Calculated properties

Al<sub>2</sub>S<sub>2</sub>Se [I4<sub>1</sub>md, #109] | DFT-LDA | elastic constant C<sub>33</sub>: 51.50 GPa | elastic constant C<sub>44</sub>: 22.51 GPa | Hill-averaged Poisson ratio: 0.230 | polycrystalline P-wave velocity: 4.538 km/s | speed of sound (shear waves, polycrystal): 2.688 km/s | Θ<sub>D</sub> (elastic): 311.1 K
Al<sub>2</sub>GaInP<sub>4</sub> [P-4m2, #115] | r2SCAN meta-GGA | elastic constant C<sub>33</sub>: 128.4 GPa | elastic constant C<sub>44</sub>: 60.67 GPa | Hill-averaged Poisson ratio: 0.262 | hardness (Vickers, empirical estimate): 7.220 GPa | polycrystalline P-wave velocity: 6.529 km/s | speed of sound (shear waves, polycrystal): 3.707 km/s
SrRbSb [P4/nmm, #129] | DFT (PBEsol) | elastic constant C<sub>33</sub>: 27.65 GPa | elastic constant C<sub>44</sub>: 4.32 GPa | Hill-averaged Poisson ratio: 0.308 | polycrystalline P-wave velocity: 2.645 km/s | speed of sound (shear waves, polycrystal): 1.393 km/s | Θ<sub>D</sub> (elastic): 131.0 K
ZrBi<sub>2</sub>CaO<sub>6</sub> [R-3, #148] | r2SCAN meta-GGA | elastic constant C<sub>33</sub>: 137.6 GPa | elastic constant C<sub>44</sub>: 47.78 GPa | Hill-averaged Poisson ratio: 0.252 | polycrystalline P-wave velocity: 4.626 km/s | speed of sound (shear waves, polycrystal): 2.665 km/s | Θ<sub>D</sub> (elastic): 354.8 K
Li2BaCaSb2 [P-3m1] | DFT (PBEsol) | elastic constant C<sub>33</sub>: 62.34 GPa | elastic constant C<sub>44</sub>: 30.14 GPa | Hill-averaged Poisson ratio: 0.185 | polycrystalline P-wave velocity: 4.117 km/s | speed of sound (shear waves, polycrystal): 2.559 km/s | Θ<sub>D</sub> (elastic): 279.9 K
PbBaCl<sub>4</sub> [P4/mmm, #123] | DFT-LDA | elastic constant C<sub>33</sub>: 73.64 GPa | elastic constant C<sub>44</sub>: 9.37 GPa | Hill-averaged Poisson ratio: 0.360 | polycrystalline P-wave velocity: 3.625 km/s | speed of sound (shear waves, polycrystal): 1.694 km/s | Θ<sub>D</sub> (elastic): 186.5 K
Zn<sub>3</sub>AuCa<sub>2</sub> [R-3m, #166] | DFT (PBEsol) | elastic constant C<sub>33</sub>: 111.8 GPa | elastic constant C<sub>44</sub>: 31.18 GPa | direction-averaged Drude plasma frequency: 5.922 eV | bare in-plane plasma frequency ω<sub>p</sub>,ab: 6.016 eV | Drude plasma frequency for light polarized along c: 5.729 eV | directionally averaged resistivity–mean free path product: 10.99 10⁻¹⁶ Ω m²
AuTa<sub>4</sub>C<sub>2</sub>S [P-6m2, #187] | DFT (PBEsol) | elastic constant C<sub>33</sub>: 351.3 GPa | elastic constant C<sub>44</sub>: 126.2 GPa | Hill-averaged Poisson ratio: 0.299 | polycrystalline P-wave velocity: 5.113 km/s | speed of sound (shear waves, polycrystal): 2.740 km/s | Θ<sub>D</sub> (elastic): 379.2 K
Sr3Ti2ZrO9 [P-3m1] | CAM-B3LYP | elastic constant C<sub>33</sub>: 318.7 GPa | elastic constant C<sub>44</sub>: 118.6 GPa | Hill-averaged Poisson ratio: 0.247 | polycrystalline P-wave velocity: 8.040 km/s | speed of sound (shear waves, polycrystal): 4.659 km/s | Θ<sub>D</sub> (elastic): 661.5 K
SnAgY [P-6m2, #187] | DFT (PBEsol) | elastic constant C<sub>33</sub>: 102.0 GPa | elastic constant C<sub>44</sub>: 54.48 GPa | max. Γ phonon freq. (computed cell): 179.0 cm^-1 | direction-averaged Drude plasma frequency: 2.095 eV | bare in-plane plasma frequency ω<sub>p</sub>,ab: 2.408 eV | Drude plasma frequency for light polarized along c: 1.252 eV
Al<sub>2</sub>Hf<sub>4</sub>CF [P-3m1, #164] | DFT (PBEsol) | elastic constant C<sub>33</sub>: 156.1 GPa | elastic constant C<sub>44</sub>: 64.26 GPa | Hill-averaged Poisson ratio: 0.268 | polycrystalline P-wave velocity: 4.567 km/s | speed of sound (shear waves, polycrystal): 2.570 km/s | Θ<sub>D</sub> (elastic): 335.6 K
YLaMg [I4mm, #107] | DFT (PBEsol) | elastic constant C<sub>33</sub>: 41.67 GPa | elastic constant C<sub>44</sub>: 38.49 GPa | direction-averaged Drude plasma frequency: 2.842 eV | bare in-plane plasma frequency ω<sub>p</sub>,ab: 3.114 eV | Drude plasma frequency for light polarized along c: 2.200 eV | directionally averaged resistivity–mean free path product: 15.96 10⁻¹⁶ Ω m²
Au<sub>5</sub>Hf [P-62m, #189] | DFT (PBEsol) | elastic constant C<sub>33</sub>: 242.9 GPa | elastic constant C<sub>44</sub>: 24.21 GPa | direction-averaged Drude plasma frequency: 5.060 eV | bare in-plane plasma frequency ω<sub>p</sub>,ab: 4.545 eV | Drude plasma frequency for light polarized along c: 5.958 eV | directionally averaged resistivity–mean free path product: 12.66 10⁻¹⁶ Ω m²
potassium indium tungstate [P-3m1, #164] | DFT (PBEsol) | elastic constant C<sub>33</sub>: 31.96 GPa | elastic constant C<sub>44</sub>: 11.11 GPa | Hill-averaged Poisson ratio: 0.283 | polycrystalline P-wave velocity: 3.254 km/s | speed of sound (shear waves, polycrystal): 1.791 km/s | Θ<sub>D</sub> (elastic): 227.2 K
Al<sub>6</sub>VNb [P4/mmm, #123] | HSE06 hybrid DFT | elastic constant C<sub>33</sub>: 290.5 GPa | elastic constant C<sub>44</sub>: 113.7 GPa | Hill-averaged Poisson ratio: 0.171 | polycrystalline P-wave velocity: 8.238 km/s | speed of sound (shear waves, polycrystal): 5.191 km/s | Θ<sub>D</sub> (elastic): 688.7 K
MgBi2O6 [P-31m] | DFT (PBEsol) | elastic constant C<sub>33</sub>: 110.8 GPa | elastic constant C<sub>44</sub>: 46.96 GPa | Hill-averaged Poisson ratio: 0.303 | polycrystalline P-wave velocity: 4.657 km/s | speed of sound (shear waves, polycrystal): 2.475 km/s | Θ<sub>D</sub> (elastic): 351.0 K
LiPt<sub>4</sub>Cd<sub>3</sub> [I4/mmm, #139] | DFT (PBEsol) | elastic constant C<sub>33</sub>: 193.9 GPa | elastic constant C<sub>44</sub>: 72.43 GPa | Hill-averaged Poisson ratio: 0.337 | polycrystalline P-wave velocity: 3.965 km/s | speed of sound (shear waves, polycrystal): 1.964 km/s | Θ<sub>D</sub> (elastic): 261.1 K
Mo<sub>3</sub>S<sub>5</sub>Te [P3m1, #156] | rVV10 | elastic constant C<sub>33</sub>: 51.82 GPa | elastic constant C<sub>44</sub>: 8.56 GPa | Hill-averaged Poisson ratio: 0.273
TiCuSi2 [P4/nmm] | HSE06 hybrid DFT | elastic constant C<sub>33</sub>: 218.7 GPa | elastic constant C<sub>44</sub>: 121.1 GPa | Hill-averaged Poisson ratio: 0.219 | polycrystalline P-wave velocity: 7.368 km/s | speed of sound (shear waves, polycrystal): 4.421 km/s | Θ<sub>D</sub> (elastic): 610.6 K
AuRb<sub>2</sub>H<sub>5</sub> [I4mm, #107] | PBEsol+D3 | elastic constant C<sub>33</sub>: 24.18 GPa | elastic constant C<sub>44</sub>: 7.75 GPa | Hill-averaged Poisson ratio: 0.307 | polycrystalline P-wave velocity: 2.463 km/s | speed of sound (shear waves, polycrystal): 1.299 km/s | Θ<sub>D</sub> (elastic): 163.6 K
Zn<sub>2</sub>Rh<sub>4</sub>HfMg [P4/mmm, #123] | DFT (PBEsol) | elastic constant C<sub>33</sub>: 251.4 GPa | elastic constant C<sub>44</sub>: 98.71 GPa | Hill-averaged Poisson ratio: 0.308 | polycrystalline P-wave velocity: 5.141 km/s | speed of sound (shear waves, polycrystal): 2.707 km/s | Θ<sub>D</sub> (elastic): 371.1 K
InCdMoF<sub>6</sub> [P312, #149] | DFT (PBEsol) | elastic constant C<sub>33</sub>: 23.62 GPa | elastic constant C<sub>44</sub>: 9.85 GPa | largest local spin magnetic moment μ<sub>spin</sub>: 1.903 μ_B | Hill-averaged Poisson ratio: 0.362 | polycrystalline P-wave velocity: 3.054 km/s | speed of sound (shear waves, polycrystal): 1.419 km/s
Ti<sub>2</sub>SSe<sub>2</sub>Te [P3m1, #156] | HSE06+D3(BJ) | elastic constant C<sub>33</sub>: 66.00 GPa | elastic constant C<sub>44</sub>: 24.81 GPa | Hill-averaged Poisson ratio: 0.202
Ga<sub>2</sub>CuTe<sub>4</sub> [P-42m, #111] | DFT (PBEsol) | elastic constant C<sub>33</sub>: 53.96 GPa | elastic constant C<sub>44</sub>: 23.46 GPa | Hill-averaged Poisson ratio: 0.319 | polycrystalline P-wave velocity: 3.182 km/s | speed of sound (shear waves, polycrystal): 1.642 km/s | Θ<sub>D</sub> (elastic): 179.4 K
InMoTaC [P-6m2, #187] | HSE06 hybrid DFT | elastic constant C<sub>33</sub>: 294.1 GPa | elastic constant C<sub>44</sub>: 107.3 GPa | Hill-averaged Poisson ratio: 0.271 | polycrystalline P-wave velocity: 5.283 km/s | speed of sound (shear waves, polycrystal): 2.962 km/s | Θ<sub>D</sub> (elastic): 397.7 K
Ga<sub>2</sub>Ru<sub>2</sub>YC [P4/mmm, #123] | DFT (PBEsol) | elastic constant C<sub>33</sub>: 257.0 GPa | elastic constant C<sub>44</sub>: 67.77 GPa | direction-averaged Drude plasma frequency: 4.145 eV | bare in-plane plasma frequency ω<sub>p</sub>,ab: 4.040 eV | Drude plasma frequency for light polarized along c: 4.349 eV | directionally averaged resistivity–mean free path product: 12.67 10⁻¹⁶ Ω m²
ZnSnS<sub>2</sub> [R-3m, #166] | DFT-LDA | elastic constant C<sub>33</sub>: 116.8 GPa | elastic constant C<sub>44</sub>: 35.63 GPa | Hill-averaged Poisson ratio: 0.345 | polycrystalline P-wave velocity: 4.702 km/s | speed of sound (shear waves, polycrystal): 2.288 km/s | Θ<sub>D</sub> (elastic): 286.3 K
Sr<sub>2</sub>SH<sub>2</sub> [I4/mmm, #139] | N12 | elastic constant C<sub>33</sub>: 91.57 GPa | elastic constant C<sub>44</sub>: 11.14 GPa | Hill-averaged Poisson ratio: 0.300 | polycrystalline P-wave velocity: 4.428 km/s | speed of sound (shear waves, polycrystal): 2.366 km/s | Θ<sub>D</sub> (elastic): 298.5 K
Ga<sub>5</sub>FeLa [P4/mmm, #123] | DFT (PBEsol) (remark: not the ground state; doubtful) | elastic constant C<sub>33</sub>: 163.5 GPa | elastic constant C<sub>44</sub>: 58.74 GPa | Hill-averaged Poisson ratio: 0.235 | polycrystalline P-wave velocity: 4.841 km/s | speed of sound (shear waves, polycrystal): 2.849 km/s | Θ<sub>D</sub> (elastic): 357.6 K
lithium potassium tungstate [I-4, #82] | DFT (PBEsol) | elastic constant C<sub>33</sub>: 19.40 GPa | elastic constant C<sub>44</sub>: 10.35 GPa | Hill-averaged Poisson ratio: 0.238 | polycrystalline P-wave velocity: 3.000 km/s | speed of sound (shear waves, polycrystal): 1.759 km/s | Θ<sub>D</sub> (elastic): 225.5 K
magnesium hafnate [R3c, #161] | DFT (PBEsol) | elastic constant C<sub>33</sub>: 265.0 GPa | elastic constant C<sub>44</sub>: 99.78 GPa | Hill-averaged Poisson ratio: 0.267 | polycrystalline P-wave velocity: 6.334 km/s | speed of sound (shear waves, polycrystal): 3.572 km/s | Θ<sub>D</sub> (elastic): 528.0 K
CuZrMg [P4/nmm, #129] | DFT (PBEsol) | elastic constant C<sub>33</sub>: 104.4 GPa | elastic constant C<sub>44</sub>: 54.80 GPa | direction-averaged Drude plasma frequency: 4.543 eV | bare in-plane plasma frequency ω<sub>p</sub>,ab: 4.732 eV | Drude plasma frequency for light polarized along c: 4.137 eV | directionally averaged resistivity–mean free path product: 14.13 10⁻¹⁶ Ω m²